First-principles data

Y$_{4}$GaC$_{2}$Bi (P$\bar{6}$m2) by DFT-r2SCAN -> mean atoms-in-molecules (AIM) basin volume for Y 15.8 Å^3, mean atoms-in-molecules (AIM) basin volume for Ga 34.6 Å^3, mean atoms-in-molecules (AIM) basin volume for C 20.6 Å^3, mean atoms-in-molecules (AIM) basin volume for Bi 38.3 Å^3
USb (Pm-3m) by r2SCAN+rVV10 -> mean atoms-in-molecules (AIM) basin volume for U 23.6 Å^3, mean atoms-in-molecules (AIM) basin volume for Sb 28.7 Å^3
TlInNpCl6 (P42nm) by r2SCAN+U -> mean atoms-in-molecules (AIM) basin volume for Tl 33.6 Å^3, mean atoms-in-molecules (AIM) basin volume for In 32.0 Å^3, mean atoms-in-molecules (AIM) basin volume for Np 18.6 Å^3, mean atoms-in-molecules (AIM) basin volume for Cl 35.4 Å^3
α-CuNaPO$_{4}$ by r2SCAN+U -> mean atoms-in-molecules (AIM) basin volume for Na 8.6 Å^3, mean atoms-in-molecules (AIM) basin volume for Cu 11.1 Å^3, mean atoms-in-molecules (AIM) basin volume for P 2.9 Å^3, mean atoms-in-molecules (AIM) basin volume for O 15.2 Å^3
Y$_{3}$La$_{4}$CaSe$_{8}$ (R$\bar{3}$m) by r2SCAN+rVV10 -> mean atoms-in-molecules (AIM) basin volume for Ca 13.3 Å^3, mean atoms-in-molecules (AIM) basin volume for La 23.7 Å^3, mean atoms-in-molecules (AIM) basin volume for Y 16.1 Å^3, mean atoms-in-molecules (AIM) basin volume for Se 32.4 Å^3
Au$_{14}$AgMg (P4/mmm) by DFT-r2SCAN -> mean atoms-in-molecules (AIM) basin volume for Mg 5.6 Å^3, mean atoms-in-molecules (AIM) basin volume for Ag 15.0 Å^3, mean atoms-in-molecules (AIM) basin volume for Au 18.5 Å^3
PdMgSr$_{4}$ (C2/c) by DFT-r2SCAN -> mean atoms-in-molecules (AIM) basin volume for Sr 30.0 Å^3, mean atoms-in-molecules (AIM) basin volume for Mg 74.0 Å^3, mean atoms-in-molecules (AIM) basin volume for Pd 43.5 Å^3
AlRb$_{2}$CsSb$_{2}$ (Ibam) by r2SCAN+rVV10 -> mean atoms-in-molecules (AIM) basin volume for Cs 41.6 Å^3, mean atoms-in-molecules (AIM) basin volume for Rb 33.6 Å^3, mean atoms-in-molecules (AIM) basin volume for Al 12.0 Å^3, mean atoms-in-molecules (AIM) basin volume for Sb 60.8 Å^3
CuPd$_{4}$SrSb$_{2}$ (R$\bar{3}$m) by DFT-r2SCAN -> mean atoms-in-molecules (AIM) basin volume for Sr 19.9 Å^3, mean atoms-in-molecules (AIM) basin volume for Pd 20.2 Å^3, mean atoms-in-molecules (AIM) basin volume for Cu 11.3 Å^3, mean atoms-in-molecules (AIM) basin volume for Sb 23.0 Å^3
InCu$_{8}$Y$_{3}$ (R3m) by DFT-r2SCAN -> mean atoms-in-molecules (AIM) basin volume for Y 15.2 Å^3, mean atoms-in-molecules (AIM) basin volume for Cu 15.9 Å^3, mean atoms-in-molecules (AIM) basin volume for In 21.5 Å^3
Ti$_{4}$AlN$_{2}$S (P$\bar{6}$m2) by DFT-r2SCAN -> mean atoms-in-molecules (AIM) basin volume for Al 22.0 Å^3, mean atoms-in-molecules (AIM) basin volume for Ti 9.5 Å^3, mean atoms-in-molecules (AIM) basin volume for N 11.7 Å^3, mean atoms-in-molecules (AIM) basin volume for S 17.8 Å^3
elpasolite cesium sodium iron chloride by r2SCAN+U+rVV10 -> mean atoms-in-molecules (AIM) basin volume for Cs 35.5 Å^3, mean atoms-in-molecules (AIM) basin volume for Na 8.8 Å^3, mean atoms-in-molecules (AIM) basin volume for Fe 9.1 Å^3, mean atoms-in-molecules (AIM) basin volume for Cl 30.2 Å^3
InAgTeSe (I2$_{1}$2$_{1}$2$_{1}$) by r2SCAN+rVV10 -> mean atoms-in-molecules (AIM) basin volume for Ag 24.6 Å^3, mean atoms-in-molecules (AIM) basin volume for In 22.9 Å^3, mean atoms-in-molecules (AIM) basin volume for Te 40.8 Å^3, mean atoms-in-molecules (AIM) basin volume for Se 33.3 Å^3
Pu$_{2}$P$_{3}$N$_{7}$ (P2$_{1}$2$_{1}$2) by DFT-r2SCAN -> mean atoms-in-molecules (AIM) basin volume for Pu 17.8 Å^3, mean atoms-in-molecules (AIM) basin volume for P 3.6 Å^3, mean atoms-in-molecules (AIM) basin volume for N 13.9 Å^3
Mg2MoRu (P4mm) by DFT-r2SCAN -> mean atoms-in-molecules (AIM) basin volume for Mg 7.2 Å^3, mean atoms-in-molecules (AIM) basin volume for Mo 26.6 Å^3, mean atoms-in-molecules (AIM) basin volume for Ru 27.0 Å^3
Ti2CuAl3 (R-3m) by DFT-r2SCAN -> mean atoms-in-molecules (AIM) basin volume for Ti 12.8 Å^3, mean atoms-in-molecules (AIM) basin volume for Cu 22.0 Å^3, mean atoms-in-molecules (AIM) basin volume for Al 14.4 Å^3
CsFeO4 (Pnma) by r2SCAN+U -> mean atoms-in-molecules (AIM) basin volume for Cs 33.5 Å^3, mean atoms-in-molecules (AIM) basin volume for Fe 7.5 Å^3, mean atoms-in-molecules (AIM) basin volume for O 17.9 Å^3
Cs2Li2ZnF6 (R-3m) by DFT-r2SCAN -> mean atoms-in-molecules (AIM) basin volume for Cs 31.8 Å^3, mean atoms-in-molecules (AIM) basin volume for Li 3.3 Å^3, mean atoms-in-molecules (AIM) basin volume for Zn 8.7 Å^3, mean atoms-in-molecules (AIM) basin volume for F 16.2 Å^3
Au$_{2}$CuTe$_{4}$ (C2/m) by DFT-r2SCAN -> mean atoms-in-molecules (AIM) basin volume for Cu 12.5 Å^3, mean atoms-in-molecules (AIM) basin volume for Au 22.4 Å^3, mean atoms-in-molecules (AIM) basin volume for Te 28.4 Å^3
Ni$_{3}$CrSb$_{4}$ (P$\bar{3}$m1) by DFT-r2SCAN -> mean atoms-in-molecules (AIM) basin volume for Cr 12.8 Å^3, mean atoms-in-molecules (AIM) basin volume for Ni 13.0 Å^3, mean atoms-in-molecules (AIM) basin volume for Sb 23.3 Å^3
TcLi$_{3}$H$_{6}$ (Pnnm) by DFT-r2SCAN -> mean atoms-in-molecules (AIM) basin volume for Li 3.4 Å^3, mean atoms-in-molecules (AIM) basin volume for Tc 16.1 Å^3, mean atoms-in-molecules (AIM) basin volume for H 7.7 Å^3
Rb2Y2US6 (C2/m) by r2SCAN+rVV10 -> mean atoms-in-molecules (AIM) basin volume for Rb 28.5 Å^3, mean atoms-in-molecules (AIM) basin volume for Y 14.5 Å^3, mean atoms-in-molecules (AIM) basin volume for U 19.6 Å^3, mean atoms-in-molecules (AIM) basin volume for S 34.0 Å^3
Cu$_{3}$Ni$_{7}$ (C2/m) by DFT-r2SCAN -> mean atoms-in-molecules (AIM) basin volume for Ni 10.8 Å^3, mean atoms-in-molecules (AIM) basin volume for Cu 10.6 Å^3
RuMg$_{6}$Te$_{2}$ (P$\bar{6}$2m) by DFT-r2SCAN -> mean atoms-in-molecules (AIM) basin volume for Mg 7.9 Å^3, mean atoms-in-molecules (AIM) basin volume for Ru 58.0 Å^3, mean atoms-in-molecules (AIM) basin volume for Te 49.1 Å^3
GaRhPu (P$\bar{6}$2m) by DFT-r2SCAN -> mean atoms-in-molecules (AIM) basin volume for Pu 20.1 Å^3, mean atoms-in-molecules (AIM) basin volume for Rh 20.7 Å^3, mean atoms-in-molecules (AIM) basin volume for Ga 16.2 Å^3
C$_{18}$H$_{30}$N$_{12}$NiO$_{8}$S$_{6}$ (P$\bar{1}$) by r2SCAN+rVV10 -> mean atoms-in-molecules (AIM) basin volume for Ni 13.5 Å^3, mean atoms-in-molecules (AIM) basin volume for C 9.8 Å^3, mean atoms-in-molecules (AIM) basin volume for O 16.9 Å^3, mean atoms-in-molecules (AIM) basin volume for N 13.9 Å^3, mean atoms-in-molecules (AIM) basin volume for H 3.8 Å^3, mean atoms-in-molecules (AIM) basin volume for S 21.6 Å^3
holmium tetraboride (HoB$_{4}$) (P4/mbm) by DFT-r2SCAN -> mean atoms-in-molecules (AIM) basin volume for Ho 14.5 Å^3, mean atoms-in-molecules (AIM) basin volume for B 8.9 Å^3
Ti$_{2}$ON$_{2}$ (P1) by DFT-r2SCAN -> mean atoms-in-molecules (AIM) basin volume for Ti 7.4 Å^3, mean atoms-in-molecules (AIM) basin volume for O 11.9 Å^3, mean atoms-in-molecules (AIM) basin volume for N 12.9 Å^3
Ag$_{2}$YIO$_{6}$ (R$\bar{3}$) by DFT-r2SCAN -> mean atoms-in-molecules (AIM) basin volume for Ag 17.6 Å^3, mean atoms-in-molecules (AIM) basin volume for Y 12.2 Å^3, mean atoms-in-molecules (AIM) basin volume for I 8.2 Å^3, mean atoms-in-molecules (AIM) basin volume for O 12.4 Å^3
RaAg6F12 (R-3m) by DFT-r2SCAN -> mean atoms-in-molecules (AIM) basin volume for Ag 16.4 Å^3, mean atoms-in-molecules (AIM) basin volume for Ra 24.9 Å^3, mean atoms-in-molecules (AIM) basin volume for F 13.2 Å^3
Ga$_{6}$Fe$_{6}$Er (Immm) by DFT-r2SCAN -> mean atoms-in-molecules (AIM) basin volume for Er 14.8 Å^3, mean atoms-in-molecules (AIM) basin volume for Fe 12.7 Å^3, mean atoms-in-molecules (AIM) basin volume for Ga 15.4 Å^3
PuSeS (P2$_{1}$/c) by DFT-r2SCAN -> mean atoms-in-molecules (AIM) basin volume for Pu 19.8 Å^3, mean atoms-in-molecules (AIM) basin volume for Se 22.5 Å^3, mean atoms-in-molecules (AIM) basin volume for S 25.1 Å^3